Computed values

tetragonal FeRhCu (P4/nmm, tetragonal) was studied in r2SCAN, where its reflectance (450 nm) equals 59 %, its reflectance (550 nm) equals 62 %, its reflectance (633 nm) equals 67 % and its reflectance (650 nm) equals 67 %. Within r2SCAN, tetragonal Y5Ag4Zn (P4/mmm, tetragonal) (remark: metallic, and in good metals electrons carry most of the heat) is found to have a bulk over shear modulus of 2.23, a longitudinal sound speed of 4.13 km/s, a transverse sound speed of 2.19 km/s, a mean sound speed of 2.45 km/s, a Debye temperature of 254 K and a minimum lattice thermal conductivity of 0.58 W/(m K). Within r2SCAN, hexagonal Mg2Cu3Al (P6_3/mmc, hexagonal) is found to have a formation energy of -0.2 eV/atom. cubic sodium antimonide (Fm-3m, cubic) was studied in r²SCAN+rVV10, where its electrons per atom (filled shells, Sb 5s) equals 1.7, its band centre from the valence band top (filled shells, Sb 5s) equals -7.96 eV, its electrons per atom (filled shells, Sb 5p) equals 4.8 and its band centre from the valence band top (filled shells, Sb 5p) equals -1.05 eV. Within r2SCAN, monoclinic MgSn4 (P2_1/c, monoclinic) is found to have a permittivity at 633 nm (ε1) of -7.3 and a permittivity at 633 nm (ε2) of 27. Within r2SCAN, rhombohedral Pt2AgIn4 (R-3m, rhombohedral) is found to have a states at Fermi level with spin-orbit coupling of 0.39 per eV per atom. rhombohedral Sc3Hf3TaN8 (R-3m, rhombohedral) was studied in r2SCAN, where its resistivity times mean free path along worst axis equals 18.3 ×10⁻¹⁶ Ω m². Within r2SCAN, hexagonal MnFeSi (P-62m, hexagonal) is found to have an interband ε2 (3 eV) of 13 and an interband ε2 (5 eV) of 8.2.